Calculated properties

Crystal & Case & Method & Remark & Result \\
\hline
oxidation of the Si–Sn linkage in the SiGeSn model compound SiH$_3$–SnH$_3$ with AcOOH in H2O & +3 explicit H2O, 1 M etchant, 1-step oxidation, alternative to the lowest route found & ωB97M-V/C-PCM//B3LYP-D4 & this method missed its lab check & Gibbs energy of activation at 25 °C taken as the largest increase from the reactants or any preceding minimum 117.1 kJ/mol \\
Ge-Ge bond scission of the Ge model cluster GeH(OH)$_2$-GeH$_3$ by H$_3$O⁺-mediated acid hydrolysis in water & 3 additional explicit water molecules, 1 M etchant, associative pathway, not the lowest path found & ωB97M-V/C-PCM//B3LYP-D4 & this method missed its lab check; probably too high, as the hydronium must stay beside the bond; ωB97M-V's barriers for Ge and SiGe are far above those from measured etch rates & Gibbs energy of activation at 25 °C taken as the largest increase from the reactants or any preceding minimum 212.4 kJ/mol \\
aqueous Sn-O scission with the HF/H$_3$O⁺ pair as the etchant (Sn(OH)F$_2$-OSn(OH)$_3$ cluster for SnO$_2$) & extra explicit H2O: 3, etchant: 1 mol/L, preassociated, pathway: metal binds incoming ligand first & r2SCAN-D4/SMD//B3LYP-D4 & this method missed its lab check; the metal has fewer neighbors than in many solids, so may react far more easily than its film; the metal may hold too few waters; ωB97M-V's barriers on metals are below measured ones; forms with a further bridge, which can be much lower, were left out & Gibbs energy of activation at 25 °C taken as the largest increase from the reactants or any preceding minimum 68.8 kJ/mol; log₁₀(k$_{TST}$/s⁻¹) per bond (25 °C, [preassociated etchant] = 1 M) 0.7 \\
H$_3$O⁺-assisted hydrolysis of Sn(OH)$_3$–OSn(OH)$_3$ (a cluster mimicking SnO$_2$) at the Sn–O bond in water & hydrolysis reaction, 3 additional explicit waters, etchant concentration 1 mol/L & ωB97M-V/C-PCM//B3LYP-D4 & this method missed its lab check; the metal has fewer neighbors than in many solids, so may react far more easily than its film; the metal may hold too few waters; ωB97M-V's barriers on metals are below measured ones; forms with a further bridge, which can be much lower, were left out & Gibbs energy of activation at 25 °C taken as the largest increase from the reactants or any preceding minimum 54.7 kJ/mol \\
Si-N bond cleavage in Si(NHSiH$_3$)(NH$_2$)$_2$-NH$_2$ (silicon nitride cluster model) by HO$_2$⁻ in water, O-O bond of HO$_2$⁻ retained & associative pathway, 3 additional explicit waters, etchant concentration 1 mol/L & ωB97M-V/SMD//B3LYP-D4 & this method missed its lab check; ωB97M-V's Si-N barriers are far below those from measured etch rates & Gibbs energy of activation at 25 °C taken as the largest increase from the reactants or any preceding minimum 38.9 kJ/mol; log₁₀(k$_{TST}$/s⁻¹) per bond (25 °C, [etchant] = 1 M) 6.0; log_10 of the per-bond second-order Eyring rate constant (M⁻¹ s⁻¹) at 25 °C in the dilute limit 6.0 \\
the aqueous cleavage of the Si-H bond of Si(SiH3)3-H (a cluster model of silicon) by F⁻ & 6 further explicit waters, etchant at 1 mol/L, associative path & r2SCAN-D4/SMD//B3LYP-D4 & this method missed its lab check & Gibbs energy of activation at 25 °C taken as the largest increase from the reactants or any preceding minimum 105.1 kJ/mol; log₁₀(k$_{TST}$/s⁻¹) per bond (25 °C, [etchant] = 1 M) -5.6 \\
aqueous-phase scission of the silicon–oxygen bond in Si(OH)$_2$F-OSi(OH)$_3$ (a molecular model for SiO$_2$) by H$_3$PO$_4$ & associative pathway, 2 additional explicit waters, etchant concentration 1 mol/L & ωB97M-V/C-PCM//B3LYP-D4 & this method missed its lab check & Gibbs energy of activation at 25 °C taken as the largest increase from the reactants or any preceding minimum 56.1 kJ/mol; log₁₀(k$_{TST}$/s⁻¹) per bond (25 °C, [etchant] = 1 M) 3.0 \\
aqueous germanium–germanium bond oxidation in the GeH$_2$(GeH$_3$)–GeH$_3$ cluster model of Ge with HO$_2$⁻ as the oxidant & +2 explicit H2O, 1 M etchant, 1-step oxidation & ωB97M-V/SMD//B3LYP-D4 & this method missed its lab check; ωB97M-V's barriers for Ge and SiGe are far above those from measured etch rates & Gibbs energy of activation at 25 °C taken as the largest increase from the reactants or any preceding minimum 121.8 kJ/mol; log₁₀(k$_{TST}$/s⁻¹) per bond (25 °C, [etchant] = 1 M) -8.6; log_10 of the per-bond second-order Eyring rate constant (M⁻¹ s⁻¹) at 25 °C in the dilute limit -8.6 \\